Relaxed structures from a DFT study of a Ga vacancy near the interface of pseudomorphic In0.5Ga0.5As on InP(001)

They can include metastable forms and reference structures, such as a clean host or a free molecule. Learned potentials proposed many of the starting structures, and made any amorphous part.

A periodic cell (As56Ga23In72P40, charge +1), relaxed in r2SCAN:
191
Lattice="11.8138 0 0 0 11.8138 0 0 0 35.5036" pbc="T T T"
As 4.376 1.573 0.78
As 10.283 1.572 0.78
As 1.535 4.34 0.781
As 7.441 4.34 0.78
As 4.377 7.479 0.78
As 10.282 7.479 0.783
As 1.533 10.247 0.781
As 7.443 10.247 0.784
In -0.001 0.001 2.218
In 5.908 0.005 2.217
In 0.003 5.909 2.217
In 5.912 5.912 2.218
Ga 2.955 2.956 2.253
Ga 8.862 2.956 2.25
Ga 2.955 8.863 2.25
Ga 8.862 8.862 2.255
As 1.605 1.461 3.71
As 7.512 1.463 3.708
As 4.308 4.451 3.709
As 10.214 4.451 3.707
As 1.606 7.37 3.708
As 7.509 7.37 3.714
As 4.307 10.357 3.706
As 10.218 10.356 3.714
Ga 8.857 -0.001 5.187
In 0 2.956 5.157
In 5.913 2.959 5.158
Ga 2.957 5.912 5.186
Ga 8.868 5.913 5.187
In 0.008 8.861 5.165
In 5.906 8.867 5.163
Ga 2.957 11.813 5.186
As 4.324 1.48 6.641
As 10.229 1.478 6.642
As 1.591 4.433 6.641
As 7.499 4.436 6.644
As 10.229 7.391 6.646
As 7.498 10.337 6.647
As 4.314 7.39 6.651
As 1.604 10.336 6.654
Ga 2.957 2.955 8.099
Ga 8.863 2.956 8.1
In 0.004 5.915 8.123
In 5.914 5.921 8.121
Ga 2.96 8.861 8.133
Ga 8.864 8.864 8.117
In 0 11.807 8.119
In 5.91 11.812 8.124
As 1.603 1.479 9.562
As 7.501 1.491 9.57
As 4.312 4.433 9.563
As 10.226 4.424 9.569
As 1.583 7.396 9.6
As 7.512 7.392 9.582
As 4.338 10.329 9.603
As 10.218 10.336 9.58
In 0.006 2.949 11.041
In 5.907 2.964 11.045
Ga 2.974 5.923 11.043
Ga 2.941 11.8 11.041
Ga 8.881 5.915 11.059
In 11.747 8.829 11.112
In 5.984 8.893 11.121
Ga 8.846 11.811 11.059
As 4.32 1.461 12.477
As 10.245 1.463 12.491
As 1.593 4.449 12.477
As 7.48 4.455 12.496
As 4.357 7.368 12.504
As 1.557 10.357 12.498
As 10.098 7.418 12.573
As 7.643 10.307 12.581
Ga 2.956 2.954 13.938
Ga 8.861 2.956 13.909
In 11.769 5.931 13.947
Ga 2.953 8.863 13.905
In 5.954 11.787 13.946
In 5.979 5.967 14.083
In 11.749 11.764 14.067
As 7.726 7.541 15.208
As 10.015 10.206 15.223
As 1.606 1.497 15.393
As 7.51 1.511 15.399
As 4.301 4.413 15.392
As 10.207 4.403 15.401
As 1.574 7.425 15.383
As 4.336 10.295 15.384
Ga 2.941 5.919 16.827
Ga 8.78 5.947 16.771
In 6.001 8.787 16.798
In 11.717 8.914 16.802
Ga 2.962 11.796 16.826
Ga 8.917 11.781 16.777
In 0.001 2.951 16.895
In 5.896 2.955 16.899
As 4.362 1.369 18.309
As 10.272 1.379 18.303
As 1.537 4.534 18.308
As 7.443 4.527 18.304
As 4.388 7.298 18.268
As 10.255 7.288 18.264
As 1.511 10.42 18.266
As 7.454 10.427 18.263
In 2.947 8.856 19.838
In 2.948 2.95 19.879
In 8.853 2.951 19.869
In 5.895 5.907 19.911
In 11.797 5.924 19.905
In 8.856 8.858 19.85
In 0 11.806 19.91
In 5.911 11.787 19.905
P 1.464 1.494 21.368
P 7.373 1.484 21.36
P 4.433 4.406 21.369
P 10.338 4.414 21.36
P 1.471 7.407 21.355
P 7.371 7.407 21.359
P 4.423 10.307 21.355
P 10.34 10.308 21.36
In 2.945 5.905 22.834
In 8.85 5.908 22.831
In 2.949 11.808 22.835
In 8.86 11.806 22.832
In 5.904 2.943 22.87
In 11.806 2.956 22.871
In 5.898 8.855 22.867
In 11.812 8.858 22.868
P 4.42 1.464 24.328
P 10.326 1.467 24.325
P 1.476 4.435 24.328
P 7.384 4.432 24.324
P 4.418 7.374 24.328
P 10.328 7.374 24.324
P 1.478 10.341 24.328
P 7.382 10.34 24.324
In 11.81 0 25.811
In 2.949 2.951 25.811
In 8.856 2.951 25.811
In 5.902 5.902 25.809
In 11.808 5.906 25.812
In 2.949 8.858 25.813
In 8.856 8.858 25.808
In 5.905 11.81 25.812
P 1.472 1.475 27.289
P 7.379 1.475 27.288
P 4.428 4.428 27.289
P 10.334 4.428 27.289
P 1.471 7.381 27.289
P 7.379 7.38 27.286
P 4.429 10.335 27.289
P 10.334 10.336 27.286
In 2.951 -0.001 28.771
In 8.858 -0.001 28.77
In 5.905 2.953 28.77
In 11.811 2.953 28.77
In 2.951 5.906 28.771
In 8.858 5.906 28.77
In 5.905 8.859 28.769
In 11.811 8.861 28.769
P 4.423 1.484 30.25
P 10.33 1.484 30.25
P 4.423 7.391 30.25
P 10.329 7.391 30.249
P 1.48 10.329 30.25
P 7.387 10.329 30.249
P 1.48 4.422 30.25
P 7.387 4.422 30.25
In -0.001 0.001 31.709
In 5.907 0.001 31.708
In 2.953 2.954 31.749
In 8.86 2.954 31.749
In -0.001 5.908 31.708
In 5.906 5.908 31.709
In 2.953 8.861 31.749
In 8.86 8.861 31.748
P 1.47 1.455 33.214
P 7.377 1.455 33.214
P 4.436 4.455 33.213
P 10.344 4.455 33.213
P 1.47 7.362 33.214
P 7.378 7.363 33.214
P 4.437 10.362 33.214
P 10.343 10.361 33.213
In 2.954 0.002 34.718
In 8.861 0.002 34.718
In 0.001 2.956 34.666
In 5.908 2.957 34.666
In 2.955 5.909 34.718
In 8.862 5.909 34.718
In 0 8.863 34.667
In 5.909 8.864 34.667

A periodic cell (As56Ga23In72P40, charge +1), relaxed in r2SCAN:
191
Lattice="11.8138 0 0 0 11.8138 0 0 0 35.5036" pbc="T T T"
As 4.356 1.604 0.781
As 10.261 1.604 0.784
As 1.514 4.37 0.786
As 7.423 4.367 0.78
As 4.354 7.51 0.784
As 10.264 7.511 0.784
As 1.515 10.273 0.779
As 7.418 10.286 0.789
In 11.799 0.036 2.212
In 5.891 0.052 2.23
In 5.893 5.944 2.213
In 11.8 5.948 2.223
Ga 2.942 2.995 2.254
Ga 8.844 2.996 2.256
Ga 2.933 8.899 2.256
Ga 8.843 8.905 2.251
As 1.582 1.502 3.698
As 7.48 1.529 3.724
As 4.286 4.5 3.709
As 10.186 4.5 3.712
As 1.579 7.415 3.719
As 7.486 7.416 3.699
As 4.281 10.401 3.706
As 10.19 10.406 3.707
In 11.801 3.005 5.14
Ga 2.932 0.054 5.176
Ga 8.834 0.057 5.175
In 5.895 3.044 5.184
Ga 2.942 5.962 5.189
Ga 8.84 5.976 5.179
In 5.878 8.903 5.15
In 11.783 8.912 5.162
As 4.298 1.538 6.628
As 10.191 1.552 6.631
As 1.565 4.486 6.631
As 1.572 10.381 6.642
As 7.474 10.381 6.628
As 7.447 4.579 6.679
As 4.296 7.445 6.662
As 10.189 7.445 6.662
Ga 8.846 3.086 8.048
In 5.847 0.008 8.079
In 11.798 0.069 8.075
Ga 2.939 3.02 8.075
In 11.797 5.963 8.107
Ga 2.934 8.912 8.12
Ga 8.786 8.896 8.111
In 5.904 6.086 8.23
As 1.559 1.555 9.536
As 7.435 1.599 9.471
As 4.301 4.485 9.558
As 10.176 4.523 9.589
As 1.563 7.433 9.592
As 10.208 10.342 9.567
As 4.304 10.359 9.594
As 7.428 7.638 9.777
Ga 9.107 0.361 10.678
Ga 2.934 0.068 10.956
In 0.003 3.043 11.013
Ga 2.975 5.968 11.025
In 5.859 3.005 11.051
Ga 8.794 5.995 11.051
In 0 8.909 11.101
In 5.981 9.32 11.404
As 4.331 1.429 12.464
As 10.256 1.473 12.487
As 7.496 4.447 12.494
As 1.63 4.454 12.488
As 4.383 7.435 12.46
As 1.652 10.355 12.487
As 10.259 7.347 12.587
In 5.966 11.418 13.523
Ga 2.972 2.906 13.906
Ga 8.807 2.892 13.917
Ga 2.978 8.802 13.943
As 8.769 8.839 13.927
In 5.891 5.909 13.959
In 0.01 11.736 13.954
In 0.037 5.818 14.054
As 7.443 1.241 15.174
As 4.37 10.274 15.342
As 1.607 1.448 15.392
As 4.339 4.339 15.394
As 10.218 4.284 15.41
As 1.645 7.342 15.431
As 10.257 10.167 15.434
As 7.578 7.316 15.475
In 5.939 2.767 16.777
Ga 8.818 11.732 16.772
Ga 3 11.756 16.795
In 0.022 2.868 16.928
Ga 2.994 5.826 16.852
Ga 8.924 5.771 16.891
In 5.913 8.839 16.901
In 0.062 8.736 16.969
As 4.383 1.313 18.301
As 10.259 1.273 18.276
As 7.437 4.379 18.261
As 1.556 4.468 18.326
As 4.405 7.219 18.31
As 1.586 10.386 18.304
As 7.466 10.38 18.326
As 10.284 7.201 18.358
In 2.975 2.892 19.878
In 8.874 2.866 19.867
In 5.937 5.806 19.901
In 2.985 8.8 19.879
In 8.869 8.8 19.898
In 0.01 11.743 19.912
In 5.917 11.761 19.933
In 0.027 5.836 19.962
P 1.474 1.441 21.362
P 7.387 1.443 21.383
P 10.346 4.333 21.373
P 4.451 4.35 21.375
P 7.382 7.327 21.364
P 1.494 7.359 21.382
P 4.45 10.261 21.381
P 10.359 10.259 21.379
In 8.873 5.849 22.843
In 2.974 5.858 22.848
In 2.96 11.766 22.842
In 8.874 11.762 22.849
In 0.012 2.896 22.884
In 5.921 2.905 22.89
In 0.018 8.812 22.89
In 5.921 8.799 22.878
P 4.426 1.428 24.334
P 10.337 1.427 24.34
P 1.487 4.396 24.331
P 7.394 4.398 24.341
P 4.432 7.335 24.341
P 10.337 7.331 24.332
P 1.488 10.307 24.34
P 7.394 10.296 24.331
In 2.961 2.921 25.821
In 8.869 2.92 25.825
In 0.009 5.871 25.82
In 5.917 5.874 25.827
In 2.962 8.828 25.824
In 8.87 8.824 25.82
In 0.008 11.78 25.827
In 5.914 11.777 25.817
P 1.475 1.455 27.297
P 7.38 1.451 27.294
P 4.43 4.407 27.297
P 10.339 4.407 27.297
P 1.474 7.36 27.296
P 7.384 7.361 27.298
P 4.432 10.315 27.297
P 10.337 10.312 27.297
In 0.003 2.938 28.78
In 5.909 2.936 28.778
In 2.956 5.891 28.78
In 8.864 5.891 28.781
In 0.003 8.843 28.78
In 5.91 8.845 28.779
In 2.957 11.798 28.78
In 8.862 11.797 28.779
P 4.419 1.48 30.257
P 10.325 1.479 30.255
P 1.477 4.417 30.257
P 7.383 4.417 30.256
P 4.419 7.386 30.256
P 10.325 7.386 30.258
P 1.476 10.324 30.256
P 7.383 10.324 30.257
In 5.904 0.001 31.716
In 11.81 0.002 31.717
In 5.905 5.91 31.718
In 11.811 5.908 31.717
In 2.95 2.955 31.758
In 8.858 2.956 31.756
In 2.951 8.862 31.757
In 8.857 8.862 31.758
P 1.458 1.466 33.22
P 7.367 1.466 33.217
P 4.425 4.466 33.219
P 10.332 4.466 33.219
P 1.46 7.372 33.218
P 7.365 7.375 33.223
P 4.425 10.373 33.218
P 10.331 10.373 33.219
In 2.946 0.02 34.724
In 8.852 0.022 34.724
In 5.9 2.972 34.67
In 11.806 2.974 34.674
In 2.945 5.927 34.725
In 8.854 5.928 34.725
In 5.898 8.883 34.677
In 11.805 8.878 34.67

A periodic cell (As56Ga23In72P40, charge +2, net moment 1 μB), relaxed in r2SCAN:
191
Lattice="11.8138 0 0 0 11.8138 0 0 0 35.5036" pbc="T T T"
As 4.375 1.575 0.781
As 10.282 1.573 0.781
As 1.535 4.342 0.783
As 7.44 4.341 0.782
As 4.376 7.481 0.781
As 10.281 7.48 0.784
As 1.533 10.248 0.782
As 7.442 10.249 0.786
In 5.905 0.005 2.216
In 11.812 0.002 2.217
Ga 8.86 2.956 2.25
In 0.001 5.91 2.216
In 5.909 5.912 2.216
Ga 2.954 8.863 2.249
Ga 2.954 2.956 2.252
Ga 8.86 8.861 2.255
As 1.603 1.462 3.711
As 7.51 1.464 3.709
As 4.306 4.453 3.709
As 10.211 4.452 3.707
As 1.605 7.371 3.708
As 7.505 7.371 3.715
As 4.304 10.358 3.706
As 10.216 10.357 3.713
In 5.909 2.96 5.156
In 11.81 2.954 5.155
Ga 2.953 5.911 5.185
Ga 8.865 5.913 5.184
In 0.006 8.861 5.162
In 5.899 8.866 5.162
Ga 2.954 11.812 5.184
Ga 8.854 11.812 5.184
As 4.32 1.481 6.638
As 10.225 1.476 6.64
As 1.588 4.432 6.639
As 7.496 4.438 6.642
As 10.228 7.391 6.643
As 7.494 10.335 6.644
As 4.307 7.392 6.652
As 1.602 10.335 6.654
Ga 2.952 2.954 8.095
Ga 8.859 2.955 8.095
In 0.002 5.913 8.118
In 5.908 5.923 8.117
Ga 2.951 8.859 8.136
Ga 8.86 8.863 8.11
In 5.902 11.812 8.117
In 11.809 11.803 8.115
As 1.6 1.476 9.559
As 7.493 1.493 9.562
As 4.306 4.436 9.558
As 10.227 4.417 9.562
As 1.569 7.398 9.607
As 7.514 7.388 9.578
As 4.336 10.327 9.603
As 10.209 10.337 9.577
Ga 8.832 -0.001 11.048
In 0.008 2.946 11.038
In 5.894 2.961 11.037
Ga 2.964 5.922 11.036
Ga 8.885 5.906 11.047
Ga 2.936 11.797 11.035
In 11.723 8.829 11.117
In 5.99 8.893 11.113
As 4.312 1.458 12.474
As 10.233 1.464 12.483
As 1.591 4.449 12.476
As 7.49 4.44 12.483
As 4.354 7.375 12.493
As 1.552 10.346 12.496
As 10.066 7.411 12.589
As 7.652 10.309 12.584
Ga 8.859 2.949 13.917
Ga 2.95 2.951 13.937
In 11.766 5.931 13.941
Ga 2.952 8.86 13.911
In 5.954 11.788 13.936
In 5.977 5.96 14.034
In 11.731 11.751 14.041
As 9.984 10.203 15.242
As 7.728 7.495 15.257
As 1.594 1.479 15.385
As 7.501 1.511 15.402
As 4.309 4.421 15.387
As 10.223 4.388 15.399
As 1.572 7.423 15.382
As 4.336 10.299 15.38
Ga 2.945 5.92 16.825
Ga 8.839 5.918 16.801
In 6.005 8.816 16.804
In 11.713 8.909 16.801
Ga 2.959 11.796 16.823
Ga 8.893 11.786 16.793
In 0.012 2.941 16.899
In 5.893 2.958 16.899
As 4.359 1.371 18.306
As 10.273 1.373 18.301
As 1.546 4.53 18.306
As 7.447 4.526 18.3
As 4.402 7.295 18.261
As 10.272 7.287 18.284
As 1.505 10.421 18.262
As 7.455 10.432 18.285
In 2.953 8.856 19.829
In 2.952 2.95 19.885
In 8.861 2.948 19.875
In 0 5.918 19.917
In 5.906 5.908 19.916
In 8.859 8.856 19.864
In 0 11.805 19.917
In 5.906 11.795 19.915
P 1.465 1.494 21.367
P 7.375 1.49 21.36
P 4.439 4.41 21.366
P 10.343 4.413 21.36
P 1.483 7.41 21.353
P 7.375 7.407 21.364
P 4.42 10.308 21.352
P 10.343 10.31 21.364
In 2.953 5.908 22.838
In 8.856 5.908 22.837
In 2.951 11.809 22.838
In 8.862 11.809 22.837
In 5.909 2.949 22.875
In 11.809 2.954 22.876
In 0.006 8.86 22.87
In 5.898 8.857 22.869
P 4.423 1.468 24.324
P 10.329 1.47 24.326
P 1.481 4.438 24.325
P 7.39 4.436 24.326
P 4.423 7.377 24.329
P 10.336 7.376 24.322
P 1.482 10.343 24.329
P 7.382 10.343 24.322
In -0.001 0.001 25.814
In 5.906 0 25.814
In 2.953 2.953 25.813
In 8.86 2.953 25.816
In 0 5.907 25.815
In 5.907 5.906 25.814
In 2.953 8.86 25.817
In 8.86 8.86 25.808
P 1.475 1.478 27.288
P 7.381 1.477 27.288
P 4.431 4.431 27.287
P 10.339 4.431 27.288
P 1.475 7.384 27.289
P 7.383 7.384 27.285
P 4.432 10.339 27.289
P 10.336 10.338 27.285
In 2.954 0.002 28.772
In 8.86 0 28.771
In 0.001 2.955 28.771
In 5.907 2.955 28.771
In 2.954 5.908 28.773
In 8.861 5.909 28.772
In 5.909 8.862 28.77
In 11.812 8.862 28.77
P 4.425 1.487 30.25
P 10.332 1.486 30.249
P 7.39 4.425 30.25
P 4.426 7.394 30.249
P 10.332 7.394 30.25
P 1.482 10.332 30.249
P 7.39 10.331 30.25
P 1.483 4.425 30.25
In 0 0.002 31.709
In 5.908 0.003 31.708
In 2.954 2.956 31.749
In 8.861 2.955 31.748
In 0.001 5.91 31.709
In 5.908 5.91 31.708
In 2.954 8.862 31.748
In 8.861 8.863 31.749
P 1.471 1.457 33.215
P 7.378 1.457 33.215
P 4.438 4.457 33.213
P 10.345 4.457 33.214
P 1.471 7.364 33.215
P 7.379 7.365 33.215
P 4.438 10.364 33.214
P 10.344 10.363 33.214
In 2.954 0.002 34.717
In 8.861 0.002 34.717
In 0.001 2.957 34.666
In 5.907 2.957 34.665
In 2.955 5.91 34.716
In 8.861 5.909 34.717
In 0 8.864 34.666
In 5.908 8.865 34.666

A periodic cell (As56Ga23In72P40, charge +3), relaxed in r2SCAN:
191
Lattice="11.8138 0 0 0 11.8138 0 0 0 35.5036" pbc="T T T"
As 4.37 1.588 0.76
As 10.276 1.59 0.761
As 1.53 4.35 0.761
As 7.437 4.351 0.757
As 4.368 7.494 0.76
As 10.277 7.496 0.762
As 1.53 10.255 0.757
As 7.435 10.263 0.759
In 0.002 0.021 2.17
In 5.905 0.023 2.179
Ga 2.953 2.973 2.218
Ga 8.859 2.98 2.216
In 0 5.927 2.176
In 5.903 5.922 2.171
Ga 2.946 8.877 2.217
Ga 8.856 8.887 2.212
As 1.597 1.478 3.673
As 7.502 1.492 3.675
As 4.298 4.477 3.677
As 10.207 4.478 3.677
As 1.599 7.382 3.681
As 7.5 7.392 3.664
As 4.294 10.382 3.671
As 10.21 10.386 3.67
Ga 2.95 0.027 5.131
Ga 8.867 0.044 5.12
In 0.004 2.984 5.096
In 5.901 2.988 5.103
Ga 2.947 5.926 5.144
Ga 8.86 5.955 5.12
In 5.883 8.872 5.088
In 11.803 8.882 5.093
As 4.309 1.513 6.598
As 10.222 1.524 6.604
As 1.581 4.449 6.61
As 7.486 4.495 6.588
As 4.304 7.416 6.62
As 10.223 7.416 6.61
As 1.579 10.353 6.596
As 7.489 10.36 6.56
In 0.011 0.04 8.038
In 5.915 0.018 8.002
Ga 2.948 2.979 8.046
Ga 8.879 3.055 8.005
Ga 2.912 8.87 8.049
Ga 8.841 8.913 7.997
In 0 5.934 8.063
In 5.897 5.942 8.074
As 1.59 1.505 9.536
As 7.461 1.584 9.454
As 4.299 4.452 9.539
As 10.213 10.331 9.534
As 4.286 10.408 9.509
As 10.217 4.478 9.564
As 1.564 7.41 9.572
As 7.551 7.442 9.565
Ga 9.14 0.359 10.651
In 5.637 8.638 10.793
Ga 2.907 0.012 10.995
In 0.008 2.984 10.997
In 5.907 3.014 11.009
Ga 2.916 5.892 10.995
Ga 8.854 5.926 11.044
In 11.797 8.885 11.059
As 4.303 1.486 12.423
As 10.232 1.464 12.497
As 1.571 4.447 12.496
As 7.492 4.461 12.491
As 4.285 7.326 12.542
As 1.593 10.355 12.487
As 10.225 7.376 12.58
Ga 2.931 2.95 13.937
Ga 8.849 2.971 13.904
Ga 2.917 8.849 13.926
As 8.704 8.879 13.891
In 5.922 5.886 14.021
In 11.796 11.758 13.989
In 0.018 5.871 14.067
In 5.644 0.204 14.216
As 1.594 1.463 15.413
As 7.559 1.459 15.393
As 10.235 4.324 15.434
As 4.322 4.357 15.429
As 1.64 7.378 15.441
As 10.202 10.179 15.419
As 7.579 7.357 15.477
As 4.291 10.218 15.453
Ga 8.941 5.817 16.912
Ga 2.981 5.859 16.884
Ga 8.85 11.731 16.876
Ga 2.935 11.786 16.889
In 0.025 2.897 16.967
In 5.917 2.907 16.953
In 0.03 8.759 16.978
In 5.943 8.831 16.983
As 4.365 1.336 18.346
As 10.277 1.306 18.324
As 7.464 4.485 18.343
As 4.391 7.236 18.346
As 1.533 10.398 18.345
As 1.553 4.499 18.35
As 10.283 7.232 18.387
As 7.456 10.409 18.38
In 2.961 2.924 19.929
In 8.875 2.896 19.919
In 2.969 8.823 19.918
In 0.024 5.86 20.001
In 5.923 5.863 19.984
In 8.87 8.823 19.952
In 0.002 11.776 19.985
In 5.901 11.791 19.994
P 1.475 1.468 21.401
P 7.384 1.47 21.409
P 4.446 4.372 21.408
P 10.349 4.359 21.402
P 1.489 7.378 21.408
P 7.383 7.368 21.413
P 4.437 10.279 21.407
P 10.353 10.28 21.417
In 0.009 2.92 22.926
In 5.917 2.927 22.929
In 2.968 5.879 22.887
In 8.873 5.869 22.884
In 0.016 8.829 22.929
In 5.912 8.83 22.925
In 2.958 11.786 22.884
In 8.867 11.785 22.89
P 4.428 1.444 24.357
P 10.336 1.444 24.361
P 1.488 4.414 24.356
P 7.396 4.414 24.362
P 10.339 7.347 24.356
P 4.43 7.352 24.363
P 1.488 10.322 24.362
P 7.391 10.32 24.358
In 2.961 2.934 25.845
In 8.868 2.933 25.849
In 0.009 5.885 25.847
In 5.916 5.888 25.85
In 2.961 8.841 25.849
In 8.869 8.838 25.843
In 0.006 11.793 25.85
In 5.912 11.794 25.847
P 1.479 1.463 27.308
P 7.384 1.462 27.308
P 4.434 4.416 27.308
P 10.342 4.416 27.309
P 1.478 7.369 27.308
P 7.387 7.37 27.308
P 4.435 10.323 27.31
P 10.34 10.321 27.307
In 0.006 2.943 28.788
In 5.912 2.943 28.787
In 2.959 5.896 28.788
In 8.867 5.897 28.789
In 0.004 8.85 28.787
In 5.913 8.85 28.787
In 2.958 11.804 28.789
In 8.865 11.803 28.788
P 4.425 1.481 30.257
P 10.332 1.48 30.256
P 1.484 4.418 30.257
P 7.39 4.418 30.256
P 4.426 7.387 30.257
P 10.332 7.388 30.258
P 1.483 10.324 30.257
P 7.39 10.324 30.257
In 0.003 0 31.708
In 5.91 0 31.707
In 2.956 2.953 31.75
In 8.864 2.954 31.748
In 0.003 5.906 31.707
In 5.91 5.907 31.708
In 2.956 8.86 31.748
In 8.863 8.861 31.75
P 1.469 1.458 33.209
P 7.376 1.459 33.206
P 4.435 4.46 33.208
P 10.342 4.46 33.208
P 1.469 7.364 33.208
P 7.376 7.366 33.209
P 4.435 10.366 33.207
P 10.341 10.367 33.208
In 0.002 2.964 34.647
In 5.908 2.962 34.645
In 0 8.868 34.645
In 5.906 8.87 34.647
In 2.956 0.009 34.7
In 8.862 0.013 34.699
In 2.954 5.916 34.7
In 8.863 5.918 34.7

A periodic cell (As56Ga23In72P40, charge +3), relaxed in r2SCAN:
191
Lattice="11.8138 0 0 0 11.8138 0 0 0 35.5036" pbc="T T T"
As 4.372 1.569 0.783
As 10.28 1.568 0.781
As 1.534 4.337 0.782
As 7.439 4.337 0.783
As 4.375 7.476 0.783
As 10.279 7.476 0.785
As 1.533 10.244 0.781
As 7.441 10.244 0.786
In 0 5.903 2.217
In 5.908 5.905 2.219
In 5.904 11.81 2.218
In 11.812 11.809 2.217
Ga 8.86 2.948 2.252
Ga 2.953 2.951 2.256
Ga 2.953 8.857 2.252
Ga 8.861 8.856 2.258
As 1.597 1.46 3.711
As 7.503 1.46 3.709
As 10.205 4.449 3.707
As 4.3 4.452 3.711
As 1.598 7.369 3.708
As 7.5 7.371 3.716
As 4.297 10.356 3.709
As 10.211 10.356 3.715
In 11.806 2.95 5.158
In 5.906 2.957 5.157
Ga 2.948 5.909 5.187
Ga 8.861 5.909 5.186
In 0.004 8.858 5.165
In 5.896 8.864 5.165
Ga 2.949 11.811 5.188
Ga 8.85 11.809 5.186
As 4.311 1.483 6.64
As 10.216 1.477 6.642
As 1.579 4.433 6.641
As 7.488 4.439 6.642
As 10.221 7.392 6.643
As 7.487 10.335 6.647
As 4.293 7.396 6.655
As 1.593 10.338 6.657
Ga 2.947 2.955 8.098
Ga 8.851 2.957 8.097
In 5.9 5.924 8.113
In 11.812 5.915 8.121
Ga 2.945 8.864 8.141
Ga 8.855 8.86 8.111
In 5.897 11.812 8.117
In 11.804 11.806 8.118
As 1.596 1.475 9.562
As 7.484 1.498 9.562
As 4.296 4.441 9.56
As 10.224 4.417 9.562
As 1.556 7.403 9.616
As 7.508 7.385 9.577
As 4.332 10.328 9.609
As 10.197 10.341 9.577
Ga 8.822 0.007 11.045
In 0.008 2.947 11.04
In 5.885 2.966 11.035
Ga 2.961 5.929 11.039
Ga 8.875 5.899 11.046
Ga 2.936 11.799 11.039
In 11.716 8.849 11.12
In 5.992 8.889 11.114
As 4.313 1.459 12.477
As 10.229 1.464 12.483
As 7.486 4.436 12.487
As 1.59 4.45 12.477
As 4.356 7.376 12.498
As 1.551 10.348 12.504
As 10.063 7.4 12.585
As 7.655 10.31 12.585
Ga 8.86 2.949 13.918
Ga 2.952 2.955 13.939
In 11.764 5.929 13.948
Ga 2.955 8.859 13.913
In 5.957 11.791 13.94
In 5.987 5.966 14.039
In 11.733 11.758 14.041
As 7.757 7.497 15.246
As 9.98 10.202 15.236
As 1.599 1.478 15.387
As 7.504 1.512 15.406
As 4.316 4.423 15.388
As 10.228 4.38 15.404
As 1.573 7.423 15.383
As 4.341 10.294 15.381
Ga 2.952 5.918 16.827
Ga 8.849 5.916 16.797
In 6.022 8.814 16.794
In 11.717 8.906 16.802
Ga 2.965 11.794 16.823
Ga 8.902 11.783 16.793
In 0.024 2.939 16.903
In 5.899 2.959 16.9
As 4.362 1.374 18.304
As 10.277 1.376 18.301
As 1.551 4.533 18.309
As 7.452 4.532 18.297
As 4.411 7.297 18.256
As 10.273 7.289 18.284
As 1.504 10.424 18.259
As 7.46 10.433 18.283
In 2.96 8.855 19.823
In 2.959 2.95 19.886
In 8.869 2.95 19.874
In 0.007 5.921 19.917
In 5.916 5.911 19.917
In 8.864 8.858 19.865
In 0.005 11.806 19.919
In 5.913 11.797 19.912
P 4.422 10.313 21.345
P 1.467 1.499 21.366
P 7.377 1.496 21.355
P 4.442 4.416 21.362
P 10.345 4.42 21.357
P 1.487 7.416 21.351
P 7.377 7.413 21.364
P 10.344 10.314 21.363
In 2.958 5.911 22.836
In 8.86 5.913 22.837
In 2.955 11.811 22.835
In 8.865 11.812 22.836
In 5.914 2.952 22.873
In 11.812 2.958 22.875
In 0.011 8.864 22.869
In 5.899 8.861 22.867
P 4.425 1.473 24.319
P 10.329 1.475 24.323
P 1.482 4.443 24.321
P 7.391 4.44 24.323
P 4.424 7.382 24.326
P 10.338 7.381 24.319
P 1.484 10.348 24.326
P 7.382 10.349 24.318
In 0.001 0.003 25.812
In 5.907 0.003 25.813
In 2.954 2.955 25.81
In 8.861 2.956 25.816
In 0.001 5.91 25.813
In 5.908 5.909 25.812
In 2.954 8.863 25.816
In 8.861 8.863 25.805
P 1.476 1.48 27.284
P 7.382 1.48 27.286
P 4.432 4.433 27.283
P 10.34 4.434 27.286
P 1.476 7.386 27.287
P 7.385 7.387 27.282
P 4.433 10.341 27.286
P 10.337 10.341 27.282
In 2.954 0.002 28.771
In 8.861 0.001 28.771
In 0.002 2.955 28.771
In 5.906 2.955 28.771
In 2.954 5.908 28.772
In 8.861 5.909 28.771
In 5.909 8.862 28.769
In 11.812 8.861 28.769
P 4.426 1.486 30.248
P 10.333 1.486 30.248
P 1.484 4.424 30.249
P 7.39 4.424 30.247
P 4.428 7.393 30.247
P 10.333 7.393 30.248
P 1.483 10.331 30.247
P 7.391 10.33 30.248
In 5.908 -0.001 31.708
In 2.954 2.953 31.749
In 8.861 2.953 31.749
In 0.001 5.907 31.709
In 5.908 5.907 31.709
In 2.955 8.86 31.748
In 8.861 8.86 31.749
In 0 11.812 31.709
P 1.471 1.454 33.214
P 7.378 1.453 33.214
P 4.439 4.453 33.214
P 10.345 4.453 33.214
P 1.472 7.361 33.214
P 7.378 7.361 33.215
P 4.438 10.36 33.214
P 10.344 10.359 33.214
In 0.001 2.951 34.667
In 5.907 2.95 34.667
In 2.955 5.905 34.717
In 8.861 5.904 34.718
In 0 8.858 34.667
In 5.908 8.858 34.667
In 2.954 11.812 34.716
In 8.861 11.81 34.717
